First-principles data

Compound; Symmetry; Case; Theory; Remark; Result
YBO2Se; Cmc21, No. 36; (130)-oriented surface, Se termination above O; r2SCAN; -; isotropic surface stress f (tensile positive) 0.3 N/m
Rb2YScTe4; P2/m, No. 10; Ba_Rb, 1e site at (0.5, 0.5, 0), most favorable growth conditions for the defect; r2SCAN+rVV10 with HSE06 band edges; -; defect formation enthalpy with the Fermi energy at midgap -0.08 eV
BeB2C2; Pmmn; (231) surface, ending in BeB4 over BeC4 and BeB4, from the bulk band edges; HSE06; -; ionization energy 5.43 eV
Ge2Te2S; Cmc21; (010) surface, ending in Te over Ge; r2SCAN+rVV10; -; E_vac − EF 4.62 eV
double perovskite Ba2InTaO6; -; H_i, under the most favorable growth conditions for the defect; r2SCAN with HSE06 band edges; further charges may be stable; "E_f(q = +1, EF = E_VBM) -1.39 eV; E_f(q = -1, EF = E_VBM) 6.76 eV"
FeTi2O5; Cmcm; (001) surface, ending in FeO over O, from the bulk band edges; HSE06; -; electron affinity 2.24 eV
NiWO4; P2/c; (010) surface, ending in 2 O over Ni; r2SCAN+U; -; "bulk CBM minus lowest unoccupied surface-state energy 0.18 eV; isotropic surface stress f (tensile positive) 1.4 N/m"
BeSiP2; I-42d, No. 122; O_P; r2SCAN with HSE06 band edges; -; "no. of unpaired e⁻ (charge +1) 0.00; no. of unpaired e⁻ (charge 0) 1; no. of unpaired e⁻ (charge -1) 0.00"
EuCdPb; P63mc, No. 186; phosphorus dissolved at low concentration; r2SCAN; "it replaces Pb; with a chemical potential of -0.78 eV for the replaced atom"; heat of solution with respect to the pure elemental solute -0.80 eV
ScFe4Si2; Pnnm, No. 58; (010)-oriented surface, half a plane of Sc termination above Fe; r2SCAN; -; surface energy γ 2.18 J m-2
Cu3NbSeS3; R3m, No. 160; (10-11)-oriented surface, half a plane of Cu termination above Se, from the bulk band edges; HSE06; -; electron affinity 2.73 eV
marcasite FeTe2; Pnnm, No. 58; I_Te, under the most favorable growth conditions for the defect; r2SCAN with HSE06 band edges; further charges may be stable; defect formation enthalpy with the Fermi energy at midgap 2.27 eV